{"formula": "a free-standing (001) film of 6 cation layers cut from tetragonal (P42/nmc) Hf0.5Zr0.5O2", "case": "indexed on a 3.6 × 3.6 × 5.2 Å cell, Hf and Zr in alternate planes, with 1 HF taken up on each face per 26 Å² cell", "xc": "r²SCAN+rVV10", "remark": "not checked against measurements; the film left that phase as it relaxed, and what it became depends on the search; sensitive to the arrangement of H", "mean d(cation–OH) for OH bonded to 2 cations on the face with lower E_vac [angstrom]": 2.15, "average net Bader charge of OH with 2 cation neighbors at the lower-vacuum-level surface [e]": -0.66}